First-principles data

compound  system  theory  remark  ΔE_diss(0 K) [eV]
the gas-phase dissociation RuCpMe(CO) → RuCp(CO) + CH3  -  ωB97M-V//ωB97X-D3(BJ)  not checked against measurements  2.49
reaction SnH3I(g) → SnH2I(g) + H(g)  -  B2GP-PLYP-D3(BJ)//ωB97X-D3(BJ)  not checked against measurements  3.00
gas-phase dissociation ZrCl4(OMe2) → ZrCl3(OMe2) + Cl  -  PBE0-D3(BJ)//ωB97X-D3(BJ)  not checked against measurements  4.67
the gas-phase dissociation TeMe(NHMe) → Te(NHMe) + CH3  -  B2GP-PLYP-D3(BJ)//ωB97X-D3(BJ)  not checked against measurements  2.05
reaction SnH3(g) → SnH2(g) + H(g)  -  ωB97M-V//ωB97X-D3(BJ)  not checked against measurements  2.04
reaction OsBr4(g) → OsBr3(g) + Br(g)  -  PBE0-D3(BJ)//ωB97X-D3(BJ)  not checked against measurements; a ground state's spin is unsure  2.63
gas-phase dissociation Hf(OMe)4(NHMe2) → Hf(OMe)3(NHMe2) + OCH3  -  PBE0-D3(BJ)//ωB97X-D3(BJ)  not checked against measurements  4.89
gas-phase dissociation ZrMe → Zr + CH3  -  PBE0-D3(BJ)//ωB97X-D3(BJ)  not checked against measurements; a ground state's spin is unsure; an atom's spin-orbit lowering may be too small  2.74
gas-phase dissociation MoCp(CO) → MoCp + CO  -  CCSD(T)//ωB97X-D3(BJ)  not checked against measurements; some of this molecule's thresholds have a large triples correction; a ground state's spin is unsure  2.28
gas-phase dissociation NiCl2(SMe2) → NiCl(SMe2) + Cl  -  B2GP-PLYP-D3(BJ)//ωB97X-D3(BJ)  not checked against measurements  2.59
gas-phase dissociation GaH3(NCMe) → GaH3 + MeCN  NCMe: acetonitrile  ωB97M-V//ωB97X-D3(BJ)  not checked against measurements  0.56
gas-phase dissociation SiPh(OMe)2 → SiPh(OMe) + OCH3  -  ωB97M-V//ωB97X-D3(BJ)  not checked against measurements  3.04
gas-phase dissociation C2H3F → CH2=CF + H  parent molecule: fluoroethylene  B2GP-PLYP-D3(BJ)//ωB97X-D3(BJ)  not checked against measurements  4.73
reaction SnFCl2(g) → SnFCl(g) + Cl(g)  -  CCSD(T)//ωB97X-D3(BJ)  not checked against measurements  1.65
reaction ScOF(g) → ScO(g) + F(g)  -  PBE0-D3(BJ)//ωB97X-D3(BJ)  not checked against measurements  5.90
gas-phase dissociation tBuCOOH → CH3C(CH2)(CH3)C(O)OH + H  parent molecule: pivalic acid  PBE0-D3(BJ)//ωB97X-D3(BJ)  not checked against measurements  4.18
gas-phase dissociation n-C4F9 → n-C3F7 + CF2  parent molecule: nonafluorobutyl radical  ωB97M-V//ωB97X-D3(BJ)  not checked against measurements  2.15
gas-phase dissociation Ga(NEt2)3 → Ga(NEt2)2 + NEt2  -  ωB97M-V//ωB97X-D3(BJ)  not checked against measurements  3.18
dissociation of gaseous SiCl2(NH2) into SiCl2 and NH2  -  B2GP-PLYP-D3(BJ)//ωB97X-D3(BJ)  not checked against measurements  2.77
the gas-phase dissociation ZrCl(OH) → ZrCl + OH  -  CCSD(T)//ωB97X-D3(BJ)  not checked against measurements; a ground state's spin is unsure  5.84
the gas-phase dissociation SnMe2(tBu) → SnMe2 + tBu  -  B2GP-PLYP-D3(BJ)//ωB97X-D3(BJ)  not checked against measurements  1.28
reaction GaH2(PH3)(g) → GaH(PH3)(g) + H(g)  -  r²SCAN-D4//ωB97X-D3(BJ)  not checked against measurements  2.12
gas-phase OsBr homolysis to Os and Br  -  ωB97M-V//ωB97X-D3(BJ)  not checked against measurements; includes a large, rough spin-orbit shift  2.89
gas-phase dissociation NiH(dmap) → Ni(dmap) + H  dmap: 1-dimethylamino-2-propoxo  ωB97M-V//ωB97X-D3(BJ)  not checked against measurements  2.83
dissociation of gaseous SnF(OH)2 into SnF(OH) and OH  -  r²SCAN-D4//ωB97X-D3(BJ)  not checked against measurements  1.79
reaction CH2Br2(g) → CH2Br(g) + Br(g)  -  ωB97M-V//ωB97X-D3(BJ)  not checked against measurements  2.69
the gas-phase dissociation TaCl5(AsH3) → TaCl4(AsH3) + Cl  -  ωB97M-V//ωB97X-D3(BJ)  not checked against measurements  3.55
reaction ScCl2Br(g) → ScCl2(g) + Br(g)  -  CCSD(T)//ωB97X-D3(BJ)  not checked against measurements  4.77
the gas-phase dissociation SO3 → SO2 + O  -  CCSD(T)//ωB97X-D3(BJ)  not checked against measurements  3.42
reaction CClBr2I(g) → CClBrI(g) + Br(g)  -  PBE0-D3(BJ)//ωB97X-D3(BJ)  not checked against measurements  2.13
the gas-phase dissociation YCl3(AsH3) → YCl3 + AsH3  -  r²SCAN-D4//ωB97X-D3(BJ)  not checked against measurements  0.71
gas-phase dissociation Zn(CH2Ph)Cl → Zn(CH2Ph) + Cl  -  ωB97M-V//ωB97X-D3(BJ)  not checked against measurements  4.58